Simulation summary

* orthorhombic PbO2 in Pnma, platinum on the lead site (Pt_Pb), sublattice concentration 1/8: HSE06 (remark: doubtful: the average over energy may be far from the value at the Fermi level itself, and can even change the other way) density of states within about 0.4 eV of the Fermi level 0.023 states/eV per atom
* trigonal MoN in P3m1, rhenium on the molybdenum site (Re_Mo), sublattice concentration 1/18: PBEsol density of states within about 0.4 eV of the Fermi level 0.559 states/eV per atom
* cubic Ti6PdIn in Pm-3, neutral missing indium atom (v_In), supercell size: 32 atoms: r2SCAN+SOC density of states within about 0.4 eV of the Fermi level 1.263 states/eV per atom
* hexagonal HfMoN2 in P-6m2: r2SCAN density of states within about 0.4 eV of the Fermi level 0.405 states/eV per atom
* hexagonal ThPtIn in P-62m, neutral thorium on the indium site (Th_In), supercell size: 27 atoms: HSE06 density of states within about 0.4 eV of the Fermi level 0.412 states/eV per atom
* tetragonal MnAgZn in P4/nmm, neutral manganese on the zinc site (Mn_Zn), supercell size: 24 atoms: PBEsol (remark: doubtful) density of states within about 0.4 eV of the Fermi level 0.589 states/eV per atom, spin polarisation near the Fermi level 2.25 %, net spin moment of the cell 3.987 μB, largest spin moment on one atom 3.372 μB
* Y2HfIr3 in P4/mmm, neutral Ir vacancy (12-fold site), 24-atom cell: PBEsol density of states within about 0.4 eV of the Fermi level 0.582 states/eV per atom
* hexagonal HfIrIn in P-62m: BEEF-vdW density of states within about 0.4 eV of the Fermi level 0.482 states/eV per atom